{"compound": "hexagonal Al1 Bi1 Cd1 Mg1 Te2", "space_group": "No. 186", "method": "r²SCAN+rVV10", "compression modulus [GPa]": 42}
{"compound": "orthorhombic B1 Ni1 Re1", "space_group": "No. 62", "method": "r2SCAN", "compression modulus [GPa]": 343}
{"compound": "rhombohedral B4 Mg1 N2 Sc3", "space_group": "No. 166", "method": "r2SCAN", "compression modulus [GPa]": 184}
{"compound": "HgZnGa4O8", "space_group": "F-43m", "method": "r2SCAN", "compression modulus [GPa]": 185}
{"compound": "tetragonal Ba1 Co1 Na2 O4", "space_group": "No. 121", "method": "r²SCAN+U", "compression modulus [GPa]": 72}
{"compound": "orthorhombic B1 H4 P1", "space_group": "No. 38", "method": "r²SCAN+rVV10", "compression modulus [GPa]": 19}
{"compound": "CO2", "space_group": "R-3m", "method": "r²SCAN+rVV10", "compression modulus [GPa]": 11, "experimental value": "CO2 (I, Pa-3): bulk modulus = 6.1 GPa"}
{"compound": "orthorhombic C2 Mn1 Y1", "space_group": "No. 63", "method": "r2SCAN", "compression modulus [GPa]": 173}
{"compound": "orthorhombic C3 V4", "space_group": "No. 65", "method": "PBEsol", "compression modulus [GPa]": 262}
{"compound": "Mg14CdZnO16", "space_group": "P4/mmm", "method": "r2SCAN", "compression modulus [GPa]": 166}
{"compound": "NO2F", "space_group": "Fmm2", "method": "r²SCAN+rVV10", "compression modulus [GPa]": 10}
{"compound": "monoclinic Ba1 Ge1 Mg1 N3 Na1", "space_group": "No. 12", "method": "r2SCAN", "compression modulus [GPa]": 93}
{"compound": "rhombohedral Cl1 S13 Zr8", "space_group": "No. 146", "method": "r2SCAN", "compression modulus [GPa]": 53}
{"compound": "hexagonal Ga1 Ni2 Si2", "space_group": "No. 194", "method": "r2SCAN", "compression modulus [GPa]": 152}
{"compound": "Fe2PtO5", "space_group": "C2/c", "method": "r²SCAN+U", "compression modulus [GPa]": 207}
{"compound": "cubic H3 Mg1 Ni1", "space_group": "No. 221", "method": "PBEsol", "compression modulus [GPa]": 118}